{"formula": "Hf₄Co₄Ge₇", "sg": "I4/mmm, tetragonal", "xc": "r2SCAN", "mass density [g cm⁻³]": 10.94, "energy relative to competing phases [meV/atom]": 16, "cohesive energy of the solid [eV/atom]": 5.26, "total density of states (TDOS) at E_F [per eV per atom]": 0.46}
{"formula": "As (arsenic)", "sg": "R3̄m, rhombohedral", "case": "spin-paired calculation", "xc": "r2SCAN", "mass density [g cm⁻³]": 4.36, "cohesive energy of the solid [eV/atom]": 2.86, "experimental value": "As (α, R-3m): density 5778 kg/m³ (299 K)"}
{"formula": "CaIrB", "sg": "C2/m, monoclinic", "xc": "r2SCAN", "mass density [g cm⁻³]": 7.90, "energy relative to competing phases [meV/atom]": 348, "cohesive energy of the solid [eV/atom]": 5.43, "total density of states (TDOS) at E_F [per eV per atom]": 0.56}
{"formula": "Zn4TeSe3", "sg": "I-42m", "xc": "r2SCAN+rVV10", "mass density [g cm⁻³]": 5.46, "energy relative to competing phases [meV/atom]": 14, "cohesive energy of the solid [eV/atom]": 2.89}
{"formula": "G-lanthanum pyrosilicate", "sg": "P2₁/c, monoclinic", "xc": "r2SCAN+rVV10", "mass density [g cm⁻³]": 4.76, "energy relative to competing phases [meV/atom]": 16, "cohesive energy of the solid [eV/atom]": 6.98, "experimental value": "density 4.85 g/cm³ (monoclinic)"}
{"formula": "MgIn₂SnAs₄", "sg": "I4̄2m, tetragonal", "xc": "r2SCAN+rVV10", "mass density [g cm⁻³]": 5.03, "energy relative to competing phases [meV/atom]": 0, "cohesive energy of the solid [eV/atom]": 3.23}
{"formula": "inverse spinel nickel manganite", "sg": "Imma, orthorhombic", "xc": "r2SCAN", "mass density [g cm⁻³]": 5.30, "energy relative to competing phases [meV/atom]": 14, "cohesive energy of the solid [eV/atom]": 5.04}
{"formula": "LiPdIn₂", "sg": "Fm3̄m, cubic", "xc": "r2SCAN", "mass density [g cm⁻³]": 8.10, "energy relative to competing phases [meV/atom]": 7, "cohesive energy of the solid [eV/atom]": 3.13, "total density of states (TDOS) at E_F [per eV per atom]": 0.25}
{"formula": "Ti3C2", "sg": "P-3m1", "xc": "r2SCAN", "mass density [g cm⁻³]": 4.61, "cohesive energy of the solid [eV/atom]": 6.70, "total density of states (TDOS) at E_F [per eV per atom]": 0.589}
{"formula": "Zn₁₂Ti₂₃SnO₆₀", "sg": "Cm, monoclinic", "xc": "r2SCAN", "mass density [g cm⁻³]": 3.86, "energy relative to competing phases [meV/atom]": 127, "cohesive energy of the solid [eV/atom]": 5.86}
{"formula": "Ru16C", "sg": "P-3m1", "case": "no spin", "xc": "r2SCAN", "mass density [g cm⁻³]": 12.09, "cohesive energy of the solid [eV/atom]": 6.27, "total density of states (TDOS) at E_F [per eV per atom]": 0.795}
{"formula": "LiCu₆Zn₃", "sg": "P2₁/m, monoclinic", "xc": "r2SCAN", "mass density [g cm⁻³]": 7.98, "energy relative to competing phases [meV/atom]": 22, "cohesive energy of the solid [eV/atom]": 3.02, "total density of states (TDOS) at E_F [per eV per atom]": 0.27}
{"formula": "TaFeSi₂", "sg": "Immm, orthorhombic", "xc": "r2SCAN", "mass density [g cm⁻³]": 9.41, "energy relative to competing phases [meV/atom]": 25, "cohesive energy of the solid [eV/atom]": 5.92, "total density of states (TDOS) at E_F [per eV per atom]": 0.36}
{"formula": "Ag₂CdSiTe₃Se", "sg": "P1, triclinic", "xc": "r2SCAN", "mass density [g cm⁻³]": 5.65, "energy relative to competing phases [meV/atom]": 28, "cohesive energy of the solid [eV/atom]": 2.88}
{"formula": "Zr₄BN", "sg": "Imma, orthorhombic", "xc": "r2SCAN", "mass density [g cm⁻³]": 6.12, "energy relative to competing phases [meV/atom]": 51, "cohesive energy of the solid [eV/atom]": 6.53, "total density of states (TDOS) at E_F [per eV per atom]": 0.34}
{"formula": "LuScSi", "sg": "I4/mmm", "xc": "r2SCAN", "mass density [g cm⁻³]": 6.31, "energy relative to competing phases [meV/atom]": 20, "cohesive energy of the solid [eV/atom]": 5.01, "total density of states (TDOS) at E_F [per eV per atom]": 0.62}